DFT results

Within DFT-PBEsol, a nearest-neighbor O_Se–O_Se pair in 2H-WSe2 (D3h-symmetric center with q = 0, 2H host with measured lattice constants) is found to have an average O–W distance over 3 neighbors for the second of the defect's two O atoms of 2.066 angstrom and an interatomic distance d_O–W averaged over 3 W atoms adjacent to one member of the defect's O pair of 2.066 angstrom.